DFT results

Compound	Case	Theory	Remark	On-site force constant of Ni (softest direction) [eV/Å²]	On-site force constant of Ni (intermediate direction) [eV/Å²]	On-site force constant of Ni (stiffest direction) [eV/Å²]
4H-carborundum	Ni in an interstitial position (Niᵢ), 4H polytype, charge +1, 1 unpaired electron(s)	hybrid DFT (HSE06)	rough, as its electronic state depends on the k-points	12.7	14.5	21.1